DFT-PBE gives a nanosheet of GeBiSbTe4 (+4.8% biaxial strain in its plane) an energy relative to the unstrained structure of 29.29 meV/atom and a mean normal membrane stress (tension positive) of 3.900 N/m.